Relaxed structures from a DFT study of these cases:
- bulk polar (Pca21) ZrO2; stress-free
- bulk hcp Ru; stress-free
- a shorted capacitor of polar (Pca21) ZrO2 (111) between Ru(0001) electrodes; 6 cation planes thick, hcp Ru strained to fit the film, abrupt single-domain model

They can include metastable forms, forms that only their symmetry keeps from distorting, and reference structures, such as a clean host or a free molecule. Many lattices were held, and may come from another functional. Learned potentials proposed many of the starting structures, and made any amorphous part.

A periodic stack of film and electrode (47 O, 42 Ru and 24 Zr atoms), relaxed in r2SCAN+rVV10 with its third lattice vector free:
113
Lattice="-3.5037 6.2559 0 -7.3049 0 0 2.0719 1.7562 30.7853" pbc="T T T"
Zr -8.954 3.238 0.134
O -3.531 2.008 0.492
O -9.03 5.438 0.939
O -6.907 2.926 0.963
O -0.612 0.421 1.726
O -4.577 3.799 1.933
O -6.816 6.269 2.087
O -1.824 3.229 2.258
O -5.476 1.179 2.833
Zr -3.539 2.071 2.755
Zr -7.282 2.117 2.883
Zr -8.678 5.311 2.984
Zr -5.151 5.375 3.077
O -6.96 4.135 3.515
O -1.715 1.246 3.841
O -3.181 5.118 3.905
O -4.083 2.57 4.666
O -8.083 5.872 4.982
O -6.838 2.144 5.098
O -5.333 5.364 5.227
Zr -7.009 4.169 5.737
O -1.678 3.316 5.76
Zr -1.378 1.179 5.932
Zr -3.48 4.256 5.854
Zr -5.148 1.258 6.029
O -3.162 6.265 6.478
O -5.203 3.376 6.798
O -3.184 0.998 6.866
O -7.574 4.674 7.654
O -0.789 1.754 7.939
O -3.033 4.273 8.068
O -5.333 1.239 8.179
O -5.182 5.445 8.709
Zr -3.218 6.315 8.735
Zr -7.017 6.346 8.802
Zr -4.902 3.334 8.891
Zr -1.33 3.405 8.987
O -3.158 2.124 9.43
O -6.679 3.112 9.829
O -8.734 5.522 9.792
O -3.757 6.804 10.648
O -4.31 3.84 10.91
O -6.578 6.351 10.952
O -1.535 3.374 11.116
Zr -3.209 2.118 11.493
O -5.13 1.379 11.82
Zr -7.038 2.254 11.805
Zr -8.431 5.413 11.956
Zr -4.911 5.494 12.017
O -6.679 4.261 12.411
O -1.569 1.376 12.646
O -2.975 5.182 12.819
O -6.667 2.117 13.908
O -7.852 6.052 13.888
O -5.163 5.565 14.099
O -1.409 3.549 14.235
Zr -1.177 1.354 14.746
Zr -6.852 4.323 14.741
Zr -3.195 4.331 14.875
Zr -5.072 1.302 15.062
O -3.073 1.93 15.213
O -4.996 3.412 15.302
O -3.128 6.328 15.448
Ru -2.778 1.768 17.386
Ru -0.161 2.661 17.448
Ru -4.883 3.532 17.437
Ru -6.952 5.33 17.427
Ru -4.118 6.254 17.427
Ru -2.129 4.439 17.5
Ru -8.916 7.114 17.596
Ru 0.31 1.164 19.548
Ru -4.334 2.052 19.494
Ru -1.713 2.939 19.494
Ru -6.393 3.852 19.498
Ru -3.76 4.726 19.484
Ru -5.79 6.515 19.452
Ru -8.416 5.603 19.596
Ru -2.778 1.748 21.593
Ru -0.153 2.662 21.605
Ru -4.819 3.549 21.592
Ru -2.216 4.427 21.61
Ru -6.845 5.338 21.607
Ru -4.255 6.217 21.593
Ru -8.918 7.132 21.605
Ru -4.345 2.039 23.727
Ru -1.699 2.94 23.719
Ru -6.398 3.837 23.736
Ru -3.764 4.727 23.721
Ru -1.119 5.634 23.741
Ru -5.808 6.503 23.742
Ru -3.157 7.413 23.749
Ru -2.764 1.766 25.808
Ru -4.833 3.547 25.808
Ru -2.198 4.442 25.803
Ru -4.218 6.216 25.832
Ru -0.154 2.639 25.863
Ru -6.892 5.313 25.859
Ru -1.606 7.124 25.889
Ru -4.23 2.146 27.849
Ru -1.697 2.916 27.829
Ru -3.721 4.732 27.798
Ru -5.771 6.485 27.806
Ru -6.376 3.771 27.869
Ru -1.172 5.613 27.917
Ru -3.243 7.374 27.948
O -5.756 6.244 29.774
O -3.558 2.815 29.936
O 1.02 3.379 29.911
O -1.214 5.957 30.023
O -3.398 7.116 30.33
Zr -3.117 4.944 30.643
Zr -1.437 7.969 30.642
Zr -5.265 8.001 30.707
